Computed values

A Ga atom (bonded to 4 O; 3.86 Å from the defect) at interstitial H (charge -1; as H on metal; nearest metals Ga at 1.6 Å, Zn at 2.9 Å, Ga at 3.2 Å, In at 3.2 Å and Ga at 3.3 Å) in a-InGaZnO4 was studied in DFT (r2SCAN) (remark: not checked against measurements; a learned potential made the glass; usually not the lowest form at this charge; without the cell's charged background, about 0.2 eV higher per unit of positive charge; with the core hole its sign may differ), where its initial-state gallium 1s core-electron binding energy minus its mean value in the film without defects equals 0.41 eV and its Ga 1s binding energy shift in the initial-state approximation, relative to the same atom without the defect equals -0.06 eV.